DFT results

[transition-state theory on r2SCAN+rVV10] amorphous SiO2 with 4.1 OH per nm², reaction O-H* + TiCl4 → O-TiCl3* + HCl at a full inhibitor layer of acetic acid (bound by AcOH + OH* → C2H3O2* + H2O; 3.4 per nm²), less one molecule per cell,, 1.45 nm² cell, gas at 10 Pa (remark: not checked against measurements; one patch of a glass that a learned potential made; the slab has a lower form; with estimated vibrations): log10(net TOF / s⁻¹) at 150 °C, without competing reactions = -0.4, log10(net TOF / s⁻¹) at 250 °C, without competing reactions = -0.3, log10(net TOF / s⁻¹) at 350 °C, without competing reactions = -0.2
[transition-state theory on rev-vdW-DF2//r2SCAN+rVV10] clean W(110), reaction MoCl5 → MoCl4* + Cl* at a full inhibitor layer of hexanethiol (bound by HexSH → C6H13S* + ½ H2; 6.1 per nm²), at a gas pressure of 10 Pa, in a 1.48 nm² simulation cell (remark: not checked against measurements; each molecule is taken to wait as the bound ion; from a constrained structure, not a true saddle; the adsorbed precursor is ionized, so this holds only at about one per cell; the final products' energy is unknown; the inhibitors move aside, over an unknown barrier; the top may be a constrained point on the way into the layer; with estimated vibrations): log10(net TOF / s⁻¹) at 250 °C, without competing reactions = -30.5, log10(net TOF / s⁻¹) at 400 °C, without competing reactions = -23.9, log10(net TOF / s⁻¹) at 550 °C, without competing reactions = -19.7
[transition-state theory on optB88-vdW//r2SCAN+rVV10] clean a-Al2O3 surface, reaction [C4H12NSi]* + Hf(NMe2)4 → NMe2* + [C4H12NSi]Hf(NMe2)3* (Hf(NMe2)4 = tetrakis(dimethylamido)hafnium) at a full inhibitor layer of (dimethylamino)trimethylsilane (bound by SiMe3(NMe2) → SiC4H12N* + CH3*; 0.9 per nm²), at a gas pressure of 10 Pa, in a 1.11 nm² simulation cell (remark: not checked against measurements; a higher saddle may lie on the way; an unconfirmed saddle; one patch of a glass that a learned potential made; the product can fall back, so it assumes a further step that takes 1 s; with estimated vibrations): log10(net TOF / s⁻¹) at 150 °C, without competing reactions = -5.3, log10(net TOF / s⁻¹) at 250 °C, without competing reactions = -7.2, log10(net TOF / s⁻¹) at 350 °C, without competing reactions = -8.8
[transition-state theory on r2SCAN+rVV10] bare Ru(0001), reaction HfCp(NMe2)3 → C11H22HfN3* + H* (by C-H scission; HfCp(NMe2)3 = (cyclopentadienyl)tris(dimethylamido)hafnium) at a full inhibitor layer of CF3COOH (bound by CF3COOH → C2O2F3* + ½ H2; 6.3 per nm²), less one molecule per cell,, 1.57 nm² cell, gas at 10 Pa (remark: not checked against measurements; a product has no bond to the surface, and might desorb; the adsorbed precursor is ionized, so this holds only at about one per cell; with estimated vibrations): log10(net TOF / s⁻¹) at 150 °C, without competing reactions = -10.8, log10(net TOF / s⁻¹) at 250 °C, without competing reactions = -10.1, log10(net TOF / s⁻¹) at 350 °C, without competing reactions = -9.5
[transition-state theory on optB88-vdW//r2SCAN+rVV10] clean Mo(110), reaction [CH2O]* + HfCl4 → Cl* + [CH2O]HfCl3* at a full inhibitor layer of trimethoxy(propyl)silane (bound by Si(nPr)(OMe)3 → SiC5H13O2* + CH2O* + ½ H2; 2.0 per nm²), at a gas pressure of 10 Pa, in a 1.54 nm² simulation cell (remark: not checked against measurements; the product can fall back, so it assumes a further step that takes 1 s; with estimated vibrations): log10(net TOF / s⁻¹) at 150 °C, without competing reactions = -4.9, log10(net TOF / s⁻¹) at 250 °C, without competing reactions = -6.2, log10(net TOF / s⁻¹) at 350 °C, without competing reactions = -7.3
[transition-state theory on rev-vdW-DF2//r2SCAN+rVV10] amorphous HfO2 with 6.7 OH per nm², reaction O-H* + Hf(NMe2)4 → O-Hf(NMe2)3* + HNMe2 (Hf(NMe2)4 = tetrakis(dimethylamido)hafnium) at a full inhibitor layer of (diethylamino)trimethylsilane (bound by SiMe3(NEt2) + H* → SiC3H9* + C4H11N; 2.5 per nm²), 1.19 nm² cell, gas at 10 Pa (remark: not checked against measurements; a surface atom is drawn up, over an unknown barrier; one patch of a glass that a learned potential made; the top may be a constrained point on the way into the layer; with estimated vibrations): log10(net TOF / s⁻¹) at 150 °C, without competing reactions = -16.0, log10(net TOF / s⁻¹) at 250 °C, without competing reactions = -14.0, log10(net TOF / s⁻¹) at 350 °C, without competing reactions = -12.6
[transition-state theory on rev-vdW-DF2//r2SCAN+rVV10] clean Cu(111), reaction C2H3O2* + H2 → AcOH + H* at a full inhibitor layer of acetic acid (bound by AcOH → C2H3O2* + ½ H2; 6.7 per nm²), at a gas pressure of 10 Pa, in a 1.48 nm² simulation cell (remark: r2SCAN+rVV10 missed its lab check on layers' densities and losses; a higher saddle may lie on the way; other bonds change too): log10(net TOF / s⁻¹) at 150 °C, without competing reactions = -6.5, log10(net TOF / s⁻¹) at 250 °C, without competing reactions = -4.8, log10(net TOF / s⁻¹) at 350 °C, without competing reactions = -3.6, log10(net TOF / s⁻¹) at 450 °C, without competing reactions = -2.8
[transition-state theory on r2SCAN+rVV10] hydroxylated ZrO2(-111) in the monoclinic phase, with 4.5 bridging OH/nm², reaction O-H* + Mo(NMe2)4 → O-Mo(NMe2)3* + HNMe2 (Mo(NMe2)4 = tetrakis(dimethylamido)molybdenum), at a gas pressure of 10 Pa, in a 1.33 nm² simulation cell (remark: this method missed its lab check on sticking probabilities; a lower path may exist; includes a rearrangement of the surface; its electronic state is in doubt): log10(net TOF / s⁻¹) at 150 °C, without competing reactions = 3.9, log10(net TOF / s⁻¹) at 250 °C, without competing reactions = 3.0, log10(net TOF / s⁻¹) at 350 °C, without competing reactions = 1.6, log10(net TOF / s⁻¹) at 450 °C, without competing reactions = 0.6
[transition-state theory on rev-vdW-DF2//r2SCAN+rVV10] clean TiN(100), reaction Mo(PhEt)2 → C16H19Mo* + H* (by C-H scission, on the surface's metal atoms; Mo(PhEt)2 = bis(ethylbenzene)molybdenum) at a full inhibitor layer of trimethoxy(propyl)silane (bound by Si(nPr)(OMe)3 → SiC5H13O2* + CH3O*; 1.7 per nm²), at a gas pressure of 10 Pa, in a 1.78 nm² simulation cell (remark: not checked against measurements; an unconfirmed saddle; assumes that the H is carried off; with estimated vibrations): log10(net TOF / s⁻¹) at 150 °C, without competing reactions = -21.2, log10(net TOF / s⁻¹) at 250 °C, without competing reactions = -17.5, log10(net TOF / s⁻¹) at 350 °C, without competing reactions = -14.9
[transition-state theory on optB88-vdW//r2SCAN+rVV10] β-Si3N4(0001) surface terminated with 6.0 OH nm⁻² and 6.0 NH nm⁻², reaction O-H* + Hf(NMe2)4 → O-Hf(NMe2)3* + HNMe2 (Hf(NMe2)4 = tetrakis(dimethylamido)hafnium) at a full inhibitor layer of (dimethylamino)trimethylsilane (bound by SiMe3(NMe2) + H* → SiC3H9* + C2H7N; 2.0 per nm²), less one molecule per cell,, at a gas pressure of 10 Pa, in a 1.50 nm² simulation cell (remark: not checked against measurements; from a constrained structure, not a true saddle; the slab has a lower form; with estimated vibrations): log10(net TOF / s⁻¹) at 150 °C, without competing reactions = 4.1, log10(net TOF / s⁻¹) at 250 °C, without competing reactions = 4.1, log10(net TOF / s⁻¹) at 350 °C, without competing reactions = 4.0
[transition-state theory on r2SCAN+rVV10] non-crystalline Ta2O5 with 4.7 surface OH groups per square nanometer, reaction C3H9OSi* + H2 → C3H10OSi + H* at a full inhibitor layer of (dimethylamino)trimethylsilane (bound by SiMe3(NMe2) + H* → SiC3H9* + C2H7N; 3.9 per nm²), at a gas pressure of 10 Pa, in a 1.27 nm² simulation cell (remark: this method missed its lab check on layers' densities and losses; one patch of a glass that a learned potential made; the loss may only thin the layer; the slab has a lower form): log10(net TOF / s⁻¹) at 150 °C, without competing reactions = -17.3, log10(net TOF / s⁻¹) at 250 °C, without competing reactions = -13.1, log10(net TOF / s⁻¹) at 350 °C, without competing reactions = -10.6, log10(net TOF / s⁻¹) at 450 °C, without competing reactions = -8.7